Computed values

When K on Cd's site in wurtzite CdSe in P63mc is calculated with r2SCAN+rVV10, the Bader charge of the K atom (defect charge -1) is 0.78 e.